{"compound": "Mg2FeH6", "space_group": "#225", "system": "+4.5% shear strain between [110] and [001]", "method": "PBE0", "computed band-gap energy [eV]": 4.64}
{"compound": "ZrCu3S4", "space_group": "P-43m", "method": "LDA (VWN)", "computed band-gap energy [eV]": 0.00}
{"compound": "Pb4PSbBr2", "space_group": "P2/m", "method": "HSE", "computed band-gap energy [eV]": 0.00}
{"compound": "Ti2Sn3S5Se5", "space_group": "Cm", "system": "+4.5% biaxial strain in the (001) plane, other dimensions held", "method": "r2SCAN+D3(BJ)", "computed band-gap energy [eV]": 0.43}
{"compound": "MgAgAlSe3", "space_group": "#8", "system": "Cm order with 71% unlike pairs", "method": "HSE", "computed band-gap energy [eV]": 1.83}
{"compound": "Na2BaBe2F8", "space_group": "#166", "method": "SG4", "computed band-gap energy [eV]": 6.98}
{"compound": "rock-salt YN", "experiment": "band gap 1.5 eV", "method": "GW (G₀W₀@r2SCAN)", "computed band-gap energy [eV]": 0.80}
{"compound": "BaMgSeSO8", "space_group": "#146", "method": "PBEsol+D3(BJ)", "computed band-gap energy [eV]": 4.44}
{"compound": "In5AlP4Sb2", "space_group": "#156", "method": "MS0", "computed band-gap energy [eV]": 0.00}
{"compound": "CTe2", "space_group": "Pbcn", "system": "at 2 GPa", "method": "rVV10", "computed band-gap energy [eV]": 0.00}
{"compound": "CoNiSi4", "space_group": "#59", "method": "GGA-PBEsol", "computed band-gap energy [eV]": 0.00}
{"compound": "LaIr2GeSi", "space_group": "#107", "method": "HSE", "computed band-gap energy [eV]": 0.00}
{"compound": "SiSb4Se7", "space_group": "#164", "method": "HSE", "computed band-gap energy [eV]": 0.38}
{"compound": "Sb4Te4Se3S", "space_group": "P1", "system": "-2% uniaxial strain along [010]", "method": "HSE", "computed band-gap energy [eV]": 0.00}
{"compound": "TlAgPtF6", "space_group": "P312", "method": "WC", "computed band-gap energy [eV]": 1.77}
{"compound": "Gd2HfN2S2", "space_group": "#139", "method": "r²SCAN", "computed band-gap energy [eV]": 0.97}
{"compound": "Tl2O", "space_group": "#166", "method": "vdW-DF-cx", "computed band-gap energy [eV]": 0.46}
{"compound": "NiV2Se6", "space_group": "#12", "method": "HISS", "computed band-gap energy [eV]": 0.00}
{"compound": "Ga3Al3N5P", "space_group": "#25", "method": "LDA", "computed band-gap energy [eV]": 0.00}
{"compound": "WHfO4", "space_group": "P213", "method": "HSE", "computed band-gap energy [eV]": 0.00}
{"compound": "V3NiS6", "space_group": "R-3", "method": "BEEF-vdW", "remark": "doubtful", "computed band-gap energy [eV]": 0.00}
{"compound": "alpha-NbO2", "space_group": "I41/a", "system": "+0.5% biaxial strain in the (001) plane", "experiment": "unstrained NbO2 (I41/a): band gap 0.88 eV", "method": "HSE", "computed band-gap energy [eV]": 1.41}
{"compound": "B2 MnNi", "space_group": "Pm-3m", "experiment": "MnNi (L1_0, P4/mmm): band gap 0 eV (a metal, no gap)", "method": "PBEsol+DMFT", "computed band-gap energy [eV]": 0.00}
{"compound": "C11H24Cl6In2Te2", "space_group": "#2", "method": "mBEEF", "computed band-gap energy [eV]": 4.06}
{"compound": "Ti4CdSiC2", "space_group": "P-6m2", "method": "HSE", "computed band-gap energy [eV]": 0.00}
{"compound": "post-perovskite ZnGeO3", "method": "HSE", "computed band-gap energy [eV]": 3.55}
{"compound": "Ba3Mg2Cu2Bi4", "space_group": "#164", "system": "+2% biaxial strain in the (0001) plane", "method": "HSE", "computed band-gap energy [eV]": 0.45}
{"compound": "Pt3PdGe4", "space_group": "#6", "method": "r²SCAN", "computed band-gap energy [eV]": 0.00}
{"compound": "Li2PtBr6", "space_group": "#225", "method": "DD-RSH-CAM", "computed band-gap energy [eV]": 2.81}
{"compound": "Ca4La4Sb3As", "space_group": "#38", "system": "on the lattice of Ba4La4Sb3As", "method": "r²SCAN", "computed band-gap energy [eV]": 0.00}
{"compound": "V2NiRu7Si6", "space_group": "#42", "system": "-2.25% biaxial strain in the (001) plane, other dimensions held", "method": "r²SCAN", "computed band-gap energy [eV]": 0.00}
{"compound": "Y2In2SeS5", "space_group": "Cm", "method": "optB88-vdW", "computed band-gap energy [eV]": 0.61}